DFT results

1. Sn2Si3Ge5 (No. 44), under uniaxial strain of -1.5% in the [010] direction: GFN1-xTB (tight binding) atomic volume 25 Å³ per atom
2. RuCuAl (No. 216), fixed CoCuAl cell: PBE computed band gap 0.0 eV
3. RuIr2NbO8 (Cmm2): LDA (remark: doubtful: it includes the strain energy of another functional's geometry) formation enthalpy -1.6 eV atom⁻¹
4. CoMn3B2 (Fmm2): PBE density 7.713 g/cm3, average nearest-neighbor distance 2.128 Å, cell length a 4.176 Å, b 7.063 Å, c 7.164 Å, average of the 15 shortest interatomic distances from the Mn site 2.472 Å
5. ZrTiI8 (No. 5): HSE06 computed band gap 1.9 eV
6. Mg7Ti (P-6m2), +1.5% biaxial strain in the (0001) plane, other dimensions held: PBE electronic density of states near the Fermi level (within about 0.2 eV) 0.652 states/eV per atom, spin polarisation in the vicinity of the Fermi level 9.20 %, maximum local spin moment 1.036 μB, strain energy 2.993 meV per atom, mean biaxial stress (tension positive) 1.467 GPa
7. NaCl-type lithium bromide: PBE mean high-frequency relative permittivity 3.397, directionally averaged long-wavelength refractive index 1.843, ne − no 0.000; vs observed: electronic permittivity 3.19 (square of refractive index, labelled sodium D line), refractive index 1.784 (at 589 nm, 298 K)
8. delafossite LuAgO2 (No. 166): r²SCAN CBM effective mass 0.52 m0
9. VPtSi (F-43m), on the lattice of VCoSi: PBEsol elastic constant C12 399.9 GPa, elastic constant C44 62.74 GPa, maximum local spin moment 0.499 μB
10. ZnSiS3 (No. 161), under uniaxial strain of +1% in the [0001] direction: HSE06@PBE computed band gap 1.1 eV
11. Ga6O (R-3m): PBEsol formation enthalpy -0.3 eV atom⁻¹
12. MoNbN2 (No. 141): MACE-MPA-0 (machine-learned potential) formation enthalpy -0.5 eV atom⁻¹